First-principles data

We ran r²SCAN on NbV₂In₃ [C2/m, monoclinic] and found that its average distance from the In site to its 12 nearest neighbors is 2.942 Å.

We ran r²SCAN on Ag₆In [C2/m, monoclinic] and found that its average distance from the In site to its 12 nearest neighbors is 2.949 Å.

When In₅Sn [C2, monoclinic] is calculated with PBEsol, the average distance from the In site to its 12 nearest neighbors is 3.318 Å.